Compound	Symmetry	Method	zz component of the Hf electric-field-gradient tensor in its principal axis system [×10²¹ V/m²]	EFG asymmetry (Hf)	Hf NQCC (absolute value) [MHz]	Highest ν_NQR(Hf) [MHz]
TlCoHfS3	P2_1/m, no. 11	DFT-r2SCAN	-4.76	0.66	388	79.4